DFT results

Crystal & Case & Theory & Shortest bond from adsorbate Rh to surface Rh [Å] & Nearest-neighbour Cl_ads–Rh_surf distance [Å] & Longest intra-adsorbate Rh-C bond length [Å] & C–O bond length in the adsorbate [Å] & Rh–Cl bond length in the adsorbate [Å] \\
\hline
RhCl(CO)$_2$* on O-precovered Rh(111), 6.0 O nm⁻² & 1.01 nm² cell & rev-vdW-DF2 & 2.76 & 2.38 & 1.86 & 1.15 & 2.37 \\